At the DFT (r2SCAN) level, an O atom (bonded to 2 In and 1 Zn; 3.60 Å from the defect) at interstitial H (charge +1; as a hydroxyl; nearest metals In at 2.8 Å, In at 2.8 Å, Ga at 2.8 Å, In at 2.9 Å and Ga at 2.9 Å) in low-density amorphous InGaZnO4 (4.75 g/cm³) (remark: not checked against measurements; a learned potential made the glass; without the cell's charged background, about 0.2 eV higher per unit of positive charge; with the core hole its sign may differ) shows an initial-state O 1s binding-energy shift (relative to its element's mean in the defect-free film) of 0.00 eV and an initial-state O 1s binding-energy shift (relative to the same atom without the defect) of 0.33 eV.